First-principles data

| Formula | System | Method | Remark | Result |
|---|---|---|---|---|
| the Σ13 (431)[-111] symmetric tilt grain boundary in CsCl-type IrAl | - | PBEsol + spin-orbit coupling + Landauer transport | the same calculation in r2SCAN missed its lab check on pure metals' clean boundaries | specific resistance 10.3 fΩ m²; mean electron reflection probability 76.1 %; Landauer conductance per area 0.07363 ×10¹⁵ S/m² |
| Zn(iPr-amd)(C2H5) adsorbed on Co(0001) | iPr-amd: N,N'-diisopropylacetamidinate | rev-vdW-DF2 | this method missed its lab check on binding energies | harmonic free energy of adsorption at 10 Pa (200 °C) -0.60 eV; harmonic free energy of adsorption at 10 Pa (300 °C) -0.26 eV; harmonic free energy of adsorption at 10 Pa (400 °C) 0.07 eV |
| AlN (aluminum nitride) | As_Al, direction-averaged, q = +2, n_def = 1e20 cm⁻³, carrier-phonon scattering not included | PBEsol (partly with r2SCAN force constants) + T-matrix and Boltzmann transport | the same calculation in r2SCAN missed its lab check on dopants that give free carriers; the defect's scattering is probably a little low | lattice thermal conductivity at 200 K 244 W/(m K); lattice thermal conductivity at 400 K 125 W/(m K); lattice thermal conductivity at 600 K 86.5 W/(m K) |
| Si (silicon) | Ga_Si-Naᵢ associate, most favourable atomic arrangement for each defect charge | DD-r2SCAN | - | lowest principal value of the elastic dipole (positive if it expands the crystal) (charge 0) 10.3 eV; middle principal value of the elastic dipole (positive if it expands the crystal) (charge 0) 10.3 eV; highest principal value of the elastic dipole (positive if it expands the crystal) (charge 0) 10.6 eV |
| amorphous organosilicate dielectric (SiCOH) containing one -CH3 group per silicon atom (simulated as Si₂₂C₂₂O₃₃H₆₆) | one CH4 molecule, site of lowest insertion energy in one supercell, nearest atom of the unperturbed glass 2.1 Å from its center, tightest contact H–H 2.43 Å, thermal motion neglected | r2SCAN+rVV10 | the glass is a bond-switching model | harmonic wavenumber of the guest with the glass held still (7th highest mode) 1320 cm-1; harmonic wavenumber of the guest with the glass held still (8th highest mode) 1320 cm-1; harmonic wavenumber of the guest with the glass held still (9th highest mode) 1310 cm-1; harmonic wavenumber of the guest with the glass held still (10th highest mode) 280 cm-1; harmonic wavenumber of the guest with the glass held still (11th highest mode) 210 cm-1; harmonic wavenumber of the guest with the glass held still (12th highest mode) 160 cm-1 |
| hydroxylated (-111) surface of monoclinic HfO₂ (2.3 μ1-OH and 2.3 bridging OH per nm²) with 4.6 HF per nm² adsorbed | removal of one surface atom as HfF4(g), in-plane supercell area: 1.31 nm2 | RPBE//r2SCAN+rVV10 | not checked against measurements; a rebuilt layer, which a real surface needn't reach; an upper bound | removal energy (at the easiest site found, with any ligands taken from the surface) 4.88 eV |
| Ru (ruthenium) | Ru-vacancy-assisted migration of Ru-site Cr, path: the lowest for long-range travel | r2SCAN | a rival form or path lies close; the same calculation in PBEsol missed its lab check | lowest principal value of the saddle's elastic dipole less the ground state's orientation average (positive if it expands the crystal) 0.2 eV; middle principal value of the saddle's elastic dipole less the ground state's orientation average (positive if it expands the crystal) 0.9 eV; highest principal value of the saddle's elastic dipole less the ground state's orientation average (positive if it expands the crystal) 10.7 eV |
| a free-standing (110) film of 6 cation layers cut from tetragonal (P42/nmc) Hf0.5Zr0.5O2 | indexed on a 3.6 × 3.6 × 5.2 Å cell, Hf and Zr in alternate planes, with 2 NH3 taken up on each face per 26 Å² cell | HSE06 on r2SCAN+rVV10 geometries | not checked against measurements; it may have no barrier to the lower form; only metastable | surface energy (mean of both faces, relative to the crystal and free NH3 at 0 K) 1.03 J/m2; energy relative to the bulk monoclinic (P21/c) phase and free NH3 at 0 K 405.9 meV per cation; energy change from the bare film (per NH3 taken up, negative if favorable) -0.639 eV |